First-principles data

Formula, Space group, System, Method, Remark, Surface formation energy [J m⁻²]
Ti5S4, I4/m, "(110) surface, 6.6 Å film", HSE, doubtful: it includes the strain energy of another functional's geometry, 0.62
Cs2MnF2Cl4 (100) surface, "I4/mmm, no. 139", 3.4 Å thin film, r2SCAN+rVV10, doubtful: it includes the strain energy of another functional's geometry, 0.20
BaMg2AgZn (100) surface, "I4mm, no. 107", 6.8 Å thin film, MS0, doubtful: it includes the strain energy of another functional's geometry, 0.68
ScInAl (11-20) surface, "P-6m2, no. 187", 13.9 Å thin film, LDA, doubtful: it includes the strain energy of another functional's geometry, 1.14
Mn2Co3Al (010) surface, "Cmmm, no. 65", 11.9 Å thin film, HISS, doubtful: it includes the strain energy of another functional's geometry, 1.34
BaPd2Au (10-10) surface, "R-3m, no. 166", 4.0 Å thin film, optB88-vdW, doubtful: it includes the strain energy of another functional's geometry, 1.05
Tl2MnSnTe4 (100) surface, "I-42m, no. 121", 4.2 Å thin film, r²SCAN, not the ground state, 0.21
Ti3CuGa3 (100) surface, "C2/m, no. 12", 9.8 Å thin film, LDA, doubtful: it includes the strain energy of another functional's geometry, 2.52
Pb3SeTe2 (010) surface, "C2/c, no. 15", 13.4 Å thin film, mBEEF, doubtful: it includes the strain energy of another functional's geometry, 0.21
Mg7Pd2Ag (11-20) surface, "P3m1, no. 156", 9.2 Å thin film, vdW-DF-C09, doubtful: it includes the strain energy of another functional's geometry, 0.92
Cu2SnTe3, Imm2, "(010) surface, 12.9 Å film", GGA-PBEsol, -, 0.35
BaZnIn3 (100) surface, "I4mm, no. 107", 4.7 Å thin film, r²SCAN, -, 0.67